DFT results

A Be dopant on a Si site neighboring a N dopant on a C site in 4H-SiC (4H host, complex of charge -1 spanning the Si site (4 C atoms 1.89–1.90 Å away) and the C site (4 Si atoms 1.88–1.90 Å away)) was studied in DFT-r2SCAN (remark: such values missed their lab check), where its initial-state C 1s binding-energy shift from the perfect crystal (mean over 3 atoms 2.4 Å from the defect's centre) equals -1.27 eV and its initial-state C 1s binding-energy shift from the perfect crystal (mean over 3 atoms 3.9 Å from the defect's centre) equals -0.22 eV.